Calculated properties

crystal, functional, remark, Fe atom height h relative to the outer atomic plane of the sheet at charge +1 [Å], Bader charge of the Fe atom in charge state +1 [e], net magnetic moment from spin at q = 0 [Bohr magnetons], nearest-neighbour Fe–S distance in charge state 0 [Å], Fe atom height h relative to the outer atomic plane of the sheet at charge 0 [Å], Bader charge of the Fe atom in charge state 0 [e]
an adatom of Fe on free-standing monolayer 2H-MoS2, HSE06, "such sites, shapes and spins missed their lab check", 1.39, 0.79, 4, 2.32, 1.43, 0.65